Simulation summary

PBEsol gives MgCdZn₄P₄ [C2/m] an energy of formation of -0.2 eV/atom.
PBEsol gives the Ca₃PtGa₃Sn₂ (10-10) surface [P-62m] (thickness t = 12.5 Å) a work function of 3.3 eV.
r2SCAN gives the (11-20) surface of CuGePSe [R3m] (17.3 Å film) a mean distance to the nearest neighbour of 2.287 Å, a distance between the film's outermost nuclei of 16.28 Å and a shortest distance between two atoms of 2.202 Å.
PBEsol predicts that Pt₂AuCu₂Pd₃ [C2/m] has a density of states within about 0.4 eV of the Fermi level of 0.936 states/eV per atom.
HSE06 predicts that Sb_{Se} in a sheet of Ga₂SeS (on 1 of 8 sublattice sites) (remark: doubtful) has an electron affinity of 5.3 eV.
r2SCAN+SOC predicts that the MgGaNO (100) surface [Pca2₁] (thickness t = 5.6 Å) has a calculated band gap of 2.2 eV.
HSE12s predicts that Hf_{Y} (site 1 of 2) in YPtAs [P6₃/mmc] (on 1 of 12 sublattice sites) has a density of states within about 0.4 eV of the Fermi level of 0.228 states/eV per atom.
LDA (VWN) predicts that an atomically thin sheet of W₂ReS₅Se [Cm] (1-layer) has a calculated band gap of 0.0 eV.
HSE06 predicts that AuCu2Sn3 [R-3] (remark: doubtful: it includes the strain energy of another functional's geometry) has an energy of formation of -0.1 eV/atom.
BEEF-vdW gives Sb_{V} (next to 3 S and 3 Se) in V₂Pt₂S₃Se₅ [P1] (on 1 of 4 sublattice sites) (remark: doubtful: the moment doesn't fit the electron count, so bands are partly filled on this k-mesh) a net spin moment of the cell of 3.842 μB and a largest spin moment on one atom of 1.570 μB.
HSE06 predicts that the PdAu₆In₂ (010) surface [C2/m] (thickness t = 6.2 Å) has a density of states within about 0.2 eV of the Fermi level of 0.219 states/eV per atom.
MGGAC gives vanadium at the Si position in Cs₂CoSiO₄ [Cmc2₁] (on 1 of 4 sublattice sites) a net spin moment of the cell of 11.01 μB and a largest spin moment on one atom of 2.670 μB.